Calculated properties

| compound | symmetry | case | method | remark | result |
|---|---|---|---|---|---|
| quartz (silica) | No. 154 | N_O–S_O pair, charge 0, spin 1/2, about C1 symmetry, nucleus: Si with 2 O at 1.61 to 1.62 Å, 1 N at 1.68 Å and 1 S at 2.09 Å, 1.68 Å from the atom with the most spin | r2SCAN on HSE06 geometries | the isotropic part lacks core polarization | ²⁹Si isotropic hyperfine coupling constant 35.6 MHz; anisotropic part b of the silicon-29 hyperfine interaction (where A∥ = a + 2b) -0.67 MHz |
| ionization of [Zr(C2H4NO2)2(OH)2(H2O)] in water to its conjugate base [Zr(C2H4NO2)2(OH)3]⁻ and H⁺ | - | ligand, in any protonation state: glycinate | DLPNO-CCSD(T)/CBS//B3LYP-D4 plus ωB97M-V/SMD solvation with no outer waters and a literature proton hydration energy | the same calculation in ωB97M-V/SMD missed its lab check; the method's mean absolute error on like measurements is 4.4 log units | −log₁₀ K_a (T = 25 °C) 7.2 |